| formula | space group | system | theory | remark | result |
|---|---|---|---|---|---|
| bare CoSi2(111), ending in a Si-Co-Si trilayer | - | surface Co atom (bonded to 7 Si, and to I of the adsorbate; 0.5 Å below the adsorbate-free surface's top heavy atom) beside reacted HfI4 (split into HfI3 (on Co and Si) and I (on Co and Si)), coverage 0.91 per nm² | PBEsol ΔSCF on r²SCAN+rVV10 geometries | its lab check passed, but had no case like this; other products may be lower | Co 2p3/2 core-level shift with respect to the substrate line -0.22 eV |
| surface reaction MoO2Br2(ads) + SiH3(ads) → MoO2Br(ads) + SiH3Br(ads) on Si-terminated Mo5Si3(110) | - | - | rev-vdW-DF2 | a much lower path may exist; further bonds break past the saddle | Mo-Br bond length in the transition state (breaking bond) 2.60 Å; forming Br-Si bond distance at the TS 3.18 Å; TS imaginary mode frequency with a frozen slab (absolute value) 70 cm⁻¹; net Bader charge of the adsorbate at the transition state -1.88 e; zero-point energy correction to the forward activation energy -0.06 eV |
| cubic Zn7MgSe8 | F-43m, #216 | point defect Pd_{Zn}, at the 4b lattice site of an ordered alloy, with 4 selenium neighbours averaging 2.47 Å from the site, atoms exchanged with the pure elemental phases | rev-vdW-DF2 with HSE06 band edges | not checked against measurements | defect formation energy at mid-gap 2.50 eV; equilibrium charge state for a mid-gap Fermi level 0.00 e |
| Si(100)-(2×1) with two F atoms per dimer, one at each end | - | surface Si atom (bonded to F and 2 Si, and to C of the adsorbate; 1.4 Å below the adsorbate-free surface's top heavy atom) beside reacted CO2 (inserted into a surface Si-Si bond), θ = 0.85 nm⁻² | r²SCAN+rVV10 | other products may be lower | bond distance R(Si–F) 1.60 Å; d_Si-Si 2.35 Å; Si(surface)-C(adsorbate) bond distance 1.92 Å |
| homogeneous gas-phase protolytic reaction between Nb(CH3)3Cl2 and CH3OH producing Nb(CH3O)(CH3)2Cl2 and CH4 | - | - | transition-state theory with Eckart tunneling on ωB97M-V//ωB97X-D3(BJ) | this method missed its lab check on rates | log10 rate constant (cm3 molecule-1 s-1, 100 °C, high-P limit) -19.7; log10 rate constant (cm3 molecule-1 s-1, 200 °C, high-P limit) -18.7; log10 rate constant (cm3 molecule-1 s-1, 300 °C, high-P limit) -18.0; log10 rate constant (cm3 molecule-1 s-1, 400 °C, high-P limit) -17.5 |
| Mn/1T-SnS2 monolayer with one upper-face S monovacancy (one Mn atom, no substrate) | - | - | rev-vdW-DF2 on r²SCAN+rVV10 geometries | not checked against measurements; may not be converged; a trap on the path costs more to leave; from below, a trap on the path costs more to leave; assumes that the spin changes freely | energy barrier for penetration through the sheet from above, measured from the landing site 0.28 eV; Eb(bottom→top) through the sheet, referenced to the landing site 1.03 eV |
| •Si≡(Ge,O,Si) dangling bond near the interface of the HfO2/SiO2/Si0.5Ge0.5(001) stack with the Si0.5Ge0.5 strained to Si | - | 0.4 Å into the Si0.5Ge0.5 from interface 4, the lower (001) face of Si0.5Ge0.5 against SiO2, total charge 0, reaction: Si-H + HF → Si-F + H2 | r²SCAN + transition-state theory with a kT/h prefactor | one path at one site in one model; not checked against measurements | log10 of the ZPE-corrected forward rate constant in s⁻¹ at 125 °C -5.6; log10 of the ZPE-corrected forward rate constant in s⁻¹ at 400 °C 2.2; zero-point-corrected log10 of the reverse reaction rate in s⁻¹ at 125 °C -19.6; zero-point-corrected log10 of the reverse reaction rate in s⁻¹ at 400 °C -6.1 |
| β-Si3N4(10-10) surface with 4.5 NH2 and 4.5 NH groups per nm² | - | surface Si atom (bonded to 3 N, and to O of the adsorbate; 1.3 Å below the adsorbate-free surface's top heavy atom) beside adsorbed atomic O, θ = 0.76 nm⁻² | r²SCAN ΔSCF on r²SCAN+rVV10 geometries | its lab check passed, but had no case like this; at best metastable, as a reacted form is lower; a bond of the surface opens | Si 2p3/2 binding energy (referenced to the vacuum level of the adsorbate-free surface, calibrated to one measured line) 105.88 eV; Si 2p3/2 core-level shift with respect to the substrate line 0.31 eV; ΔBE_initial(Si 2p3/2) vs. substrate peak 0.10 eV; screening component of the substrate-referenced silicon 2p3/2 binding-energy shift 0.21 eV |
| SiH4* ⟶ SiH3* + H* on a 8.8 nm⁻² Cl-precovered, Si-terminated RhSi(011) surface (MnP type, b < a < c) | - | surface cell area 1.58 nm² | harmonic transition-state theory on RPBE//rev-vdW-DF2 | the saddle is mainly another motion than the bond's breaking | log10 kb (s⁻¹ per site, unit coverages) at 300 °C 1.6 |
| interstitial H near the interface of Al2O3 on In0.5Ga0.5As(110) | - | 0.1 Å into the amorphous Al2O3 from interface 2, the lower (110) face of In0.5Ga0.5As against Al2O3, bonded to 1 As at charge +1, bonded to 1 As at charge -1 | r²SCAN | one site in one model; one charge is only metastable; not converged with the cell's size; the same calculation in HSE06 missed its lab check | ε(+1/-1) − E_VBM, In0.5Ga0.5As 0.20 eV; ε(0/-1) − E_VBM, In0.5Ga0.5As -0.66 eV |
| Sn impurity in the Σ = 7 (0001) twist grain boundary of hcp ruthenium | - | with 0.75 solute atoms per square nanometre | GGA-PBEsol | the same calculation in r2SCAN missed its lab check | impurity segregation energy at its preferred segregation site, relative to its preferred site in bulk ruthenium (negative if bound) -0.78 eV |
| bare (111)-oriented Rh | - | band of the torsion of CH3 bonded to two Rh (one mode per cell) at the reacting site after the step AlMe3 → AlMe2* + Me*, cell area 1.0 nm² | GGA-PBEsol | such values missed their lab check in r2SCAN+rVV10; the product may have lower forms | vibrational frequency in the harmonic approximation 289 cm⁻¹ |